[EAM (force field)] TiWAl6 (P4/mmm) (remark: doubtful: it relaxed to a cell whose proportions differ from the given one's by over 8%): elastic constant C44 = 32.22 GPa, Poisson's ratio (Hill average) = 0.361, longitudinal speed of sound in a polycrystal = 4.892 km/s, transverse speed of sound in a polycrystal = 2.278 km/s, elastic Debye temperature = 297.9 K
[rev-vdW-DF2] tetragonal PbTiO3 (remark: doubtful): lattice constant c = 4.206 Å [expt.: a = 3.9, c = 4.14 Å (tetragonal perovskite (E2_1))]
[GW (G₀W₀@PBE)] NaCl-type SrSe, uniaxial strain ∥ [001]: +1.2%: theoretical band gap = 3.48 eV [expt.: unstrained SrSe (NaCl type, Fm-3m): optical gap 3.73 eV (300 K, absorption edge)]
[GGA-PBEsol] tetragonal YTi2S4I (P4/mmm, no. 123): formation energy = -1.39 eV/atom